DFT results

| crystal | symmetry | case | functional | remark | result |
|---|---|---|---|---|---|
| CoAu2Ni2 | I4mm | - | r2SCAN meta-GGA | - | cell volume per atom 13.4 Å³/atom |
| In2SeSH2 | P1 | 1 + 1 superlattice | r2SCAN+D3(BJ) | - | hole effective mass (harmonic mean over directions) 2.473 m_e |
| UCo2Pt2Sn | P-4m2 | 2 + 2 superlattice | DFT (PBEsol) | doubtful | formation energy -0.30 eV atom⁻¹ |
| Ga2Al2N3P | R3m | - | WC | - | near-Fermi-level density of states (DOS, window half-width ≈ 0.4 eV) 0.095 states/eV per atom |
| Zr2Ta2SeSTe6 | P3m1 | 2 + 2 superlattice | r2SCAN+D3(BJ) | - | near-Fermi-level density of states (DOS, window half-width ≈ 0.4 eV) 0.417 states/eV per atom |
| MgMnMo2O8 | P-1 | 2 + 2 superlattice | DFT (PBEsol) | not the ground state | formation energy -2.15 eV atom⁻¹ |
| chalcopyrite MgGeSb2 | - | - | HSE06 hybrid DFT | - | cell volume per atom 31.3 Å³/atom |
| EuHCl (europium hydride chloride) | P4/nmm | - | r2SCAN meta-GGA | - | magnetic moment per atom 2.33 μB per atom |
| NbVC2 | P4/mmm | 1 + 1 superlattice | rMS-RPBEl | - | cell volume per atom 10.2 Å³/atom |
| Mg2Pt2AlGa | P-6m2 | 1 + 1 superlattice | BEEF-vdW | - | cell volume per atom 16.7 Å³/atom |
| KNaNb2O6 (potassium sodium niobate) | Pmma | 2 + 2 superlattice | BEEF-vdW | doubtful: it includes the strain energy of another functional's geometry | formation energy -2.55 eV atom⁻¹ |
| Hf4InGaC2 | R-3m | 2 + 2 superlattice | r2SCAN meta-GGA | - | cell volume per atom 16.9 Å³/atom |